DFT results

Q: What does r2SCAN+U give for K2MnO2 in I4/mmm?
A: The ρ is 2.70 g/cm3.

Q: What does HSE06 hybrid DFT give for LuZn3GaO6 in R3m?
A: The E_f is -2.11 eV per atom.

Q: What does r2SCAN meta-GGA give for WTc4N3 in P-6m2?
A: The E_f is -0.24 eV per atom.

Q: What does r2SCAN meta-GGA give for EuTiO3Cl in C2/m (remark: the magnetic order is undecided)?
A: The net spin moment is 1.00 μB per atom.

Task: estimate the DFT (PBE) result for CsRb2Tl3Bi2 in Cmcm.
Answer: net spin moment 0.00 μB per atom

Task: estimate the r2SCAN meta-GGA result for TaMnFe2 in Fm-3m.
Answer: theoretical VBM–CBM gap 0.00 eV

Q: What does PBEsol+DMFT at 600 K, paramagnetic give for Na5Lu3Fe2O10 in C2/m (double counting: following, kelvin: 600)?
A: The E_g (DMFT, paramagnetic) is 4.5 eV, the largest screened local moment along one axis from paramagnetic DMFT is 4.7 μ_B and the largest instantaneous local magnetic moment along one axis from DMFT is 4.77 μ_B.

Task: estimate the r2SCAN meta-GGA result for Er3Au3Sb4 in I-43d.
Answer: cell volume per atom 23.8 Å^3/atom

Q: What does r2SCAN+rVV10 give for TlLuF6 in P-6m2?
A: The net spin moment is 0.00 μB per atom.

Q: What does DFT (PBE) give for Co2S3 in R-3c?
A: The ρ is 5.06 g/cm3, the energy relative to the most stable decomposition products is 2 meV per atom, the cohesive energy per atom is 4.27 eV per atom and the total DOS at the Fermi energy is 0.15 per eV per atom.
In the lab, Co2S3 (cubic) shows a density of 4.8 g/cm³ (298 K).

Q: What does r2SCAN meta-GGA give for BaLaCu4O8 in Cmmm?
A: The cell volume per atom is 14.3 Å^3/atom.

Q: What does r2SCANh give for Co2RhCl6 in Pnnm?
A: The band gap calculated with the r2SCANh hybrid functional is 1.41 eV.

Task: estimate the DFT (PBE) result for Ta3Rh4Al in P4/mmm.
Answer: net spin moment 0.00 μB per atom

Task: estimate the r2SCAN meta-GGA result for MnFeAs2 in P21/m (non-spin-polarized).
Answer: ρ 8.27 g/cm3, cohesive energy per atom 3.34 eV per atom and total DOS at the Fermi energy 1.182 per eV per atom

Q: What does r2SCAN meta-GGA give for LiFe6Ge6 in P6/mmm?
A: The E_f is -0.10 eV per atom.

Task: estimate the r2SCAN meta-GGA result for SrCeN2 in I41/amd.
Answer: net spin moment 0.00 μB per atom